- AlSiTm (Cmcm): r²SCAN (remark: metallic, and in good metals electrons carry most of the heat) bulk over shear modulus 1.38, longitudinal sound speed 5.44 km/s, transverse sound speed 3.30 km/s, mean sound speed 3.65 km/s, Debye temperature 409 K, minimum lattice thermal conductivity 0.95 W/(m K)
- Cu₁₀HfSc (Pmmm): r²SCAN formation energy -0.08 eV per atom
- Ba4InBi4 (P42/nmc): r2SCAN+rVV10 volume 42.7 Å³ per atom
- Mn₃NiO₁₆P₄ (Pm): HSE calculated band gap 0.00 eV